Calculations on MgHf$_{2}$Nb$_{3}$N$_{6}$ [C2/m, monoclinic] with r2SCAN yield a nearest neighbours (Hf–N) of 2.13 Å, a nearest neighbours (Nb–N) of 2.13 Å and a nearest neighbours (Mg–N) of 2.17 Å.
Calculations on Rb3PuBr6 [P21/c] with r2SCAN+U yield a volume of 40.7 Å³/atom.
With r2SCAN, we obtain for Ca3CuIn3Ge2 [P-62m] a bulk modulus of 57 GPa.
Calculations on BaAgBr3 [C2/m] with r2SCAN+rVV10 yield a hole mass (along b) of 0.63 m_e, a hole mass (at 14° from [101]) of 2.1 m_e and a hole mass (at 32° from the normal to the ab plane) of 4.5 m_e.
With r2SCAN+rVV10, we obtain for CsEuBi [P4/nmm, tetragonal] a band centre from the valence band top (filled shells, Bi 6s) of -10.19 eV, an electrons per atom (filled shells, Bi 6p) of 4.1 and a band centre from the valence band top (filled shells, Bi 6p) of -1.61 eV.
With r2SCAN, we obtain for TmP [Fm$\bar{3}$m, cubic] a states at the Fermi level per eV per atom of its element (Tm 5d) of 0.076 and a states at the Fermi level per eV per atom of its element (P 3p) of 0.076.
Calculations on Au$_{4}$SnBi [F$\bar{4}$3m, cubic] with r2SCAN yield a shear modulus of 15.1 GPa, a Young's modulus of 43.3 GPa, a Poisson ratio of 0.43, a density of 14.6 g/cm³, a hydrostatic bulk modulus of 105 GPa and a universal anisotropy index of 0.19.
Calculations on Y$_{5}$NiAg$_{4}$ [P4/mmm, tetragonal] with r2SCAN yield a mean Bader basin volume (Y) of 16.9 Å³, a mean Bader basin volume (Ni) of 25.4 Å³ and a mean Bader basin volume (Ag) of 29.7 Å³.
With r2SCAN, we obtain for ZnInAlO$_{4}$ [Cmcm, orthorhombic] an elastic constant (C11) of 271 GPa, an elastic constant (C12) of 86.2 GPa, an elastic constant (C13) of 80.9 GPa, an elastic constant (C22) of 324 GPa, an elastic constant (C23) of 167 GPa and an elastic constant (C33) of 347 GPa.
With r2SCAN+U, we obtain for Li3CuFe2O6 [C2/m] a distance to the next valence band of its spin of 0.02 eV.
With r2SCAN, we obtain for CuCoS$_{2}$ [P2$_{1}$/m, monoclinic] a formation energy of -0.39 eV/atom.
Calculations on BiVO$_{4}$ [Cmcm, orthorhombic] with r2SCAN yield an elastic constant (C44) of 35.2 GPa, an elastic constant (C55) of 48.8 GPa and an elastic constant (C66) of 14.6 GPa.
Calculations on CsNa3Sr4Cl12 [Im-3] with r2SCAN+rVV10 yield a nearest neighbours (Na–Cl) of 2.73 Å, a nearest neighbours (Sr–Cl) of 2.86 Å and a nearest neighbours (Cs–Cl) of 3.79 Å.
Calculations on C$_{10}$H$_{6}$I$_{2}$ [Cc, monoclinic] with r2SCAN+rVV10 yield a bulk modulus of 11 GPa.
With r2SCAN+rVV10, we obtain for In$_{3}$SbTe$_{2}$ [P$\bar{3}$m1, trigonal] (remark: metallic, and in good metals electrons carry most of the heat) an electronic thermal conductivity by Wiedemann Franz at 300 K (r2SCAN) of 42 W/(m K), a bulk over shear modulus of 2.01, a longitudinal sound speed of 3.60 km/s, a transverse sound speed of 1.97 km/s, a mean sound speed of 2.20 km/s, a Debye temperature of 213 K and a minimum lattice thermal conductivity of 0.45 W/(m K).
With r2SCAN+U, we obtain for SrFeCr2O8 [C2/m] a net magnetic moment of 0.33 μB/atom.